Computed values

With HSE06, we obtain for an O vacancy with added 2 H near the interface of amorphous HfO2 on amorphous InGaZn4O7 (1.8 Å into the amorphous InGaZn4O7 from interface 1) (remark: one site in one model; this method missed its lab check) an isotropic In-115 hyperfine coupling of the atom with the most spin (charge state +1) of 6898.3 MHz.
With HSE06, we obtain for hydrogen interstitial close to the amorphous HfO2/amorphous InGaZnO4 interface (1.9 Å from interface 1 in a-InGaZnO4, bonded to 1 O for q = +1 and to 1 O for q = -1) (remark: one site in one model; the H stays a proton, with its electrons on the stack's own atoms; a charge may be bound only by the small cell; this method missed its lab check) an isotropic In-115 hyperfine coupling of the atom with the most spin (charge state 0) of 3866.8 MHz.
Calculations on O vacancy with 2 added H atoms near the amorphous Al2O3/amorphous InGaZn4O7 interface (6.4 angstroms inside the InGaZn4O7 (amorphous) from interface 1) with HSE06 (remark: one site in one model; the passivant doesn't stay bonded at the defect; this method missed its lab check) yield an isotropic In-115 hyperfine coupling of the atom with the most spin (charge state +3) of 4468.4 MHz.